Within vdW-DF3-opt1, WRh in Pmma, No. 51 is found to have a density of states within about 0.2 eV of the Fermi level of 0.728 states/eV per atom and a mean Fermi velocity of 5.287 10⁵ m/s.

Within rVV10, YTiO in P4/nmm is found to have a density of states within about 0.2 eV of the Fermi level of 0.960 states/eV per atom, a shear modulus (Hill average) of 68.23 GPa, a Young's modulus (Hill average) of 174.0 GPa, an elastic constant C11 of 195.8 GPa, an elastic constant C12 of 120.7 GPa and an elastic constant C13 of 74.87 GPa.

Within HSE, Zr3HfCN3 in Amm2, No. 38 (remark: doubtful: the k-mesh, or the interpolation on it, may be too coarse) is found to have a density of states within about 0.2 eV of the Fermi level of 0.244 states/eV per atom.

Ca3AgAl3Sn2 in P-62m, No. 189 was studied in WC, where its density of states within about 0.2 eV of the Fermi level equals 0.258 states/eV per atom.